Computed values

Compound & Symmetry & System & Theory & Remark & Result \\
\hline
Cu7Al & Fm-3m, cubic & - & r²SCAN+SOC & - & electronic density of states near the Fermi level (within about 0.2 eV) 0.239 states/eV per atom \\
B2 NiMn & Pm-3m & -1% uniaxial strain along [001] & WC & - & electronic density of states near the Fermi level (within about 0.2 eV) 0.798 states/eV per atom; mean carrier speed at the Fermi energy 3.226 10⁵ m/s; spin polarisation near the Fermi level -62.52 %; maximum site-projected spin moment 3.327 μ_B \\
InAl3BSb5 & R3m, rhombohedral & - & LDA & - & electronic density of states near the Fermi level (within about 0.2 eV) 0.045 states/eV per atom \\
Mg2ZrCu & P4/mmm, tetragonal & - & r²SCAN & - & electronic density of states near the Fermi level (within about 0.2 eV) 0.709 states/eV per atom; mean carrier speed at the Fermi energy 5.011 10⁵ m/s; total-energy difference E − E_I4/mmm 95.26 meV/atom \\
ZrTi3Co2Si2 & Pm, monoclinic & - & PBEsol & - & electronic density of states near the Fermi level (within about 0.2 eV) 0.990 states/eV per atom \\
CoAgInBi & Pmn2_1, orthorhombic & [100] axis strained by -2.25%, remaining dimensions unchanged & r²SCAN & - & electronic density of states near the Fermi level (within about 0.2 eV) 0.538 states/eV per atom; E_strain 3.850 meV/atom; longitudinal stress in uniaxial tension (+) or compression (−) -2.650 GPa \\
Hf3Zr3GeSi2 & P-62m & +0.5% biaxial strain in the (11-20) plane & HSE06 & doubtful & electronic density of states near the Fermi level (within about 0.2 eV) 0.358 states/eV per atom \\
VReSe4 & Cm, monoclinic & - & r²SCAN-L & - & electronic density of states near the Fermi level (within about 0.2 eV) 0.314 states/eV per atom \\
Ni2B & P6_3/mmc, hexagonal & - & r²SCAN-L & - & electronic density of states near the Fermi level (within about 0.2 eV) 0.671 states/eV per atom \\
NiCo6Pt & P-6m2 & - & PBEsol+SOC & - & electronic density of states near the Fermi level (within about 0.2 eV) 0.739 states/eV per atom; maximum site-projected spin moment 1.675 μ_B; maximum absolute site-resolved orbital moment m_orb 0.070 μ_B \\
Sc4PtAg3 & P4/mmm & - & r²SCAN & - & electronic density of states near the Fermi level (within about 0.2 eV) 0.694 states/eV per atom; Voigt–Reuss–Hill shear modulus 34.40 GPa; isotropic Young's modulus in the Voigt–Reuss–Hill (VRH) scheme 92.62 GPa; C11 134.7 GPa; C12 87.08 GPa; C13 84.58 GPa \\
Ca4Zn2Al & R-3m, rhombohedral & - & r²SCAN+SOC & - & electronic density of states near the Fermi level (within about 0.2 eV) 0.711 states/eV per atom \\
ScMnFe2C & P4/mmm, tetragonal & - & PBEsol+SOC & - & electronic density of states near the Fermi level (within about 0.2 eV) 1.066 states/eV per atom; maximum site-projected spin moment 1.640 μ_B; maximum absolute site-resolved orbital moment m_orb 0.042 μ_B \\
Nb2RuPt3Si4 & P-4m2, tetragonal & at p = 15 GPa & LDA & - & electronic density of states near the Fermi level (within about 0.2 eV) 0.520 states/eV per atom \\
Mo5Pd & Cmmm, orthorhombic & - & rVV10 & - & electronic density of states near the Fermi level (within about 0.2 eV) 0.930 states/eV per atom \\
Pt2CoNiAl6 & Pm, monoclinic & (001) in-plane biaxial strain of +4.5%, no out-of-plane cell relaxation & r²SCAN & - & electronic density of states near the Fermi level (within about 0.2 eV) 0.326 states/eV per atom; E_strain 62.10 meV/atom; mean in-plane normal stress in the tension-positive convention 13.54 GPa \\
Pd3Si4 & R-3m & - & HSE06 & - & electronic density of states near the Fermi level (within about 0.2 eV) 0.248 states/eV per atom \\
WTa4 & C2/m & - & PBEsol & - & electronic density of states near the Fermi level (within about 0.2 eV) 1.040 states/eV per atom \\
PtPdNi2SiGe3 & Pm, monoclinic & - & r²SCAN & - & electronic density of states near the Fermi level (within about 0.2 eV) 0.315 states/eV per atom \\
Ta2MoS4Se2 & P-6m2, hexagonal & under biaxial strain of -3% in the (0001) plane & HSE06 & - & electronic density of states near the Fermi level (within about 0.2 eV) 0.362 states/eV per atom \\
Fe2AuNi4 & Imm2, orthorhombic & - & HISS & - & electronic density of states near the Fermi level (within about 0.2 eV) 0.242 states/eV per atom; spin polarisation near the Fermi level -26.92 %; maximum site-projected spin moment 3.431 μ_B \\
IrGe & F-43m & - & SCAN & - & electronic density of states near the Fermi level (within about 0.2 eV) 0.411 states/eV per atom; mean carrier speed at the Fermi energy 7.915 10⁵ m/s \\
HfZr3Mo2Si4 & Amm2, orthorhombic & under biaxial strain of -1% in the (001) plane & PBEsol & - & electronic density of states near the Fermi level (within about 0.2 eV) 0.340 states/eV per atom; E_strain 3.600 meV/atom; mean in-plane normal stress in the tension-positive convention -3.572 GPa \\
Hf2ZrTiN4 & C2/m, monoclinic & under biaxial strain of -3% in the (100) plane & r²SCAN & - & electronic density of states near the Fermi level (within about 0.2 eV) 0.334 states/eV per atom; E_strain 33.51 meV/atom; mean in-plane normal stress in the tension-positive convention -16.45 GPa \\
Co7Pt & Fm-3m, cubic & - & PBEsol+SOC & - & electronic density of states near the Fermi level (within about 0.2 eV) 1.153 states/eV per atom; maximum site-projected spin moment 1.764 μ_B; maximum absolute site-resolved orbital moment m_orb 0.077 μ_B \\
WMo5 & P-3m1, trigonal & - & r²SCAN & - & electronic density of states near the Fermi level (within about 0.2 eV) 0.561 states/eV per atom \\
BaAs3 & C2/m, monoclinic & uniaxially strained by -1% along [001] & r²SCAN-L & - & electronic density of states near the Fermi level (within about 0.2 eV) 0.057 states/eV per atom \\
VTiMoS6 & P3m1 & on the lattice of WTiMoS6 & HSE06+D3(BJ) & doubtful: the average over energy may be far from the value at the Fermi level itself, and can even change the other way & electronic density of states near the Fermi level (within about 0.2 eV) 0.093 states/eV per atom \\
CoAg & R-3m, rhombohedral & under biaxial strain of -0.8% in the (0001) plane & PBEsol & - & electronic density of states near the Fermi level (within about 0.2 eV) 1.123 states/eV per atom; mean carrier speed at the Fermi energy 3.218 10⁵ m/s; spin polarisation near the Fermi level -74.17 %; maximum site-projected spin moment 1.744 μ_B; uniaxial magnetocrystalline anisotropy constant K_u (positive for easy axis) -1.283 MJ/m³; orbital magnetic moment μ_L of the most magnetic species 0.090 μ_B \\
MnNF & Pmn2_1, orthorhombic & at p = 8 GPa & LDA & - & electronic density of states near the Fermi level (within about 0.2 eV) 0.482 states/eV per atom; maximum site-projected spin moment 1.733 μ_B \\
LaSb & Pm-3m, cubic & in the LaAs lattice & rev-vdW-DF2 & - & electronic density of states near the Fermi level (within about 0.2 eV) 0.904 states/eV per atom; mean carrier speed at the Fermi energy 3.765 10⁵ m/s \\
ZrCoGe & P63/mmc & - & LDA & - & electronic density of states near the Fermi level (within about 0.2 eV) 0.866 states/eV per atom \\